When unstrained Cu2O (Pn-3m) is measured, the highest zone-centre phonon is 79 meV (Γ4- (Γ15-) mode).
Task: estimate the GGA-PBE result for cuprite dicopper oxide ((110) biaxial strain, ε = +2.4%) (remark: without LO-TO splitting).
Answer: top zone-centre optical mode 608 cm-1

Q: What does GGA-PBE give for Mg6CdFeO8 (P4/mmm) (+0.5% biaxial strain in the (001) plane)?
A: The unit-cell parameter a is 4.402 angstrom, the cell length c is 8.619 angstrom, the crystallographic density D_x is 4.395 g/cm³, the average nearest-neighbour interatomic distance is 2.115 angstrom, the shortest center-to-vertex distance in the Cd coordination polyhedron is 2.201 angstrom and the distance from cadmium to the furthest atom in its first coordination sphere is 2.292 angstrom.

Task: estimate the LAK result for Al₃PAs₂ (I4̄m2, #119).
Answer: formation energy per atom -0.64 eV per atom

Task: estimate the GGA-PBE result for HfZrN (Cmmm) (on the lattice of HfTiN).
Answer: average nearest-neighbour interatomic distance 2.129 angstrom and average distance from the Zr site to its 3 nearest neighbors 2.115 angstrom

Task: estimate the PBE+D3(BJ) result for O1-NiO2 (P-3m1) (-1.5% biaxial strain in the (0001) plane).
Answer: unit-cell parameter a 2.776 angstrom, crystallographic density D_x 5.070 g/cm³, average nearest-neighbour interatomic distance 1.869 angstrom, shortest center-to-vertex distance in the O coordination polyhedron 1.869 angstrom, distance from oxygen to the furthest atom in its first coordination sphere 1.869 angstrom and strain perpendicular to the (0001) plane 1.296 %

Q: What does GGA-PBE give for Mo₃Fe₃N (Fd3̄m, #227) (-3% [110] uniaxial strain) (remark: not the ground state; doubtful: the cells may be in different spin or electronic states, so their differences needn't come from the stated change)?
A: The magnetic moment is 0.06 Bohr magnetons per atom.

Q: What does HSEsol give for a sheet of HfSSe (+0.75% biaxial strain in its plane) (remark: doubtful)?
A: The VBM depth below vacuum is 6.21 eV.

Q: What does GGA-PBEsol give for CuAu-ordered Ga2PAs (P-4m2)?
A: The elastic Debye temperature θ_D is 377.4 K.